Calculated properties

Nb at the (11-23)[1-100] symmetric tilt grain boundary in hcp Ru, substituting on the most compressed Ru site, one solute atom per 0.83 nm² / r²SCAN (remark: this method missed its lab check) / segregation energy from a substitutional site in bulk Ru (negative if bound): -0.04 eV
interfacial F at coincident Ru(0001)/3C-SiC(111) (Si-terminated), area per solute 0.76 nm², supercell with 4:3 surface cells, rotation angle 30°, in-plane strains in SiC of 1.4% and 1.4% / GGA-PBEsol (remark: not checked against measurements; an idealized interface, with no sites tried inside the SiC) / segregation energy from a substitutional site in bulk Ru (negative if bound) (most stable site): -2.83 eV
Sn at the coincidence interface of Ru(0001) with bcc Ta(110), substitutional solute on the most compressed Ru site, one solute atom per 0.76 nm² of interface, 6:5 surface-cell coincidence, in-plane rotation of 19.5°, in-plane strains of 0.2% and -1.8% in Ta / r²SCAN (remark: not checked against measurements; an idealized interface, with no sites tried inside the Ta) / segregation energy from a substitutional site in bulk Ru (negative if bound): -0.07 eV
magnesium at the coincidence-lattice interface of ruthenium (0001) with the nitrogen-terminated (111) face of TiN, area per solute 1.01 nm², supercell with 16:13 surface cells, rotation angle 13.9°, in-plane strains in TiN of 0.3% and 0.3% / r²SCAN (remark: not checked against measurements; an idealized interface, with no sites tried inside the TiN) / segregation energy from a substitutional site in bulk Ru (negative if bound) (most stable site): -2.14 eV
Re at the coincidence interface of Ru(0001) with O-terminated α-quartz SiO2(0001), one solute atom per 0.82 nm², matched at 13:4 surface cells, rotated by 13.9°, SiO2 strained by -0.9% and -0.9% / r²SCAN (remark: not checked against measurements; an idealized interface, with no sites tried inside the SiO2) / segregation energy from a substitutional site in bulk Ru (negative if bound) (most stable site): -0.30 eV
Ni segregated to the coincidence interface between Ru(0001) and N-terminated TaN(0001) in the WC structure, area per solute 1.01 nm², supercell with 16:13 surface cells, rotation angle 13.9°, in-plane strains in TaN of 2.2% and 2.2% / r²SCAN (remark: not checked against measurements; an idealized interface, with no sites tried inside the TaN) / segregation energy from a substitutional site in bulk Ru (negative if bound) (most stable site): -0.58 eV